{"formula": "MgHg3S3O", "sg": "P3m1", "xc": "DFT-PBEsol", "density [g/cm³]": 6.877, "mean distance to the nearest neighbour [Å]": 2.343, "lattice constant a [Å]": 4.013, "lattice constant c [Å]": 12.78, "mean distance from O to its nearest neighbour [Å]": 1.930, "mean distance from S to its nearest neighbour [Å]": 2.494}